formula, theory, volume [Å³/atom]
elpasolite ErNaRb₂F₆, r²SCAN, 17